First-principles data

At the ωB97M-V/SMD//B3LYP-D4 level, TS2 for cleavage of the Si–O bond of the SiGe model cluster SiH2(GeH3)-OH by HF in water (3 further explicit waters, etchant at 1 mol/L, associative path; at this point: 2 H transfers) shows a Wiberg bond order (WBO) of the silicon–oxygen bond to the leaving group of 0.51, an IAO charge on the central Si atom of 0.95 e and a leaving O atom charge (IAO) of -0.90 e.